CuAl₃As₂Se₂ [P4̄m2]
functional: r2SCAN
calculated density: 4.23 g cm⁻³
energy above the lowest-energy combination of other phases: 10 meV atom⁻¹
cohesive energy Ec: 3.87 eV atom⁻¹

ScPt2In7 [I4/mmm], (114) surface
functional: r2SCAN
E_vac − EF: 4.18 eV

Ta₂NbC₃ [Immm]
functional: r2SCAN
shear modulus μ: 227 GPa
Young's modulus of elasticity: 555 GPa

HoIrSn [P-62m]
functional: r2SCAN
E_form: -0.94 eV atom⁻¹

Sc₆Se₅S [C2/m]
functional: r2SCAN
E_ads(H) from r2SCAN: -0.06 eV

Ba₆ZrO₈ [Fm3̄m]
functional: HSE06
E_form: -2.81 eV atom⁻¹

MgTiPt₂ [Fm3̄m], (110) facet
functional: RPBE
remark: on (110), C next to Ti, H to Pt
E_ads(dissociated CH₄, adjacent fragments, RPBE): 0.59 eV

TeF₄ (tellurium tetrafluoride) [P2₁2₁2₁], (103) facet
functional: r2SCAN+rVV10
E_vac − E_VBM: 8.44 eV

Na2Mn(SO4)2 [C2/c]
functional: r2SCAN+U+rVV10
E_form: -1.95 eV atom⁻¹
lab value: Na2Mn(SO4)2 (phase not stated): formation enthalpy -585.5 kcal/mol (298 K)

beta-hafnium nitride bromide [R3̄m]
functional: optB86b-vdW
magnetization M: 0.00 Bohr magnetons per atom

In₂AlN₃ [Cmc2₁]
functional: r2SCAN
calculated density: 6.05 g cm⁻³
energy above the lowest-energy combination of other phases: 44 meV atom⁻¹
cohesive energy Ec: 4.36 eV atom⁻¹

Sc2CdO [R-3m], (11-20) surface
functional: r2SCAN
surface energy: 1.23 J/m2